First-principles data

Task: estimate the HSE06 result for Mg substituting for Cu (MgCu) in Cu₂ZnGeS₃Te (#8) (substitution level 1/8).
Answer: computed widest gap near the Fermi level 0.866 eV and computed gap between filled and empty levels 0.000 eV

Task: estimate the r2SCAN+SOC result for CdHg2S3 (Imm2).
Answer: electron effective mass 0.04 electron masses

Q: What does HSE06 give for the (0001) surface of Mg3YZn3 (P63/m) (6.8 Å film)?
A: The work function is 3.8 eV.

Task: estimate the r2SCAN+D3(BJ) result for HfZrPt₂S₈ (#10).
Answer: computed band gap 0.9 eV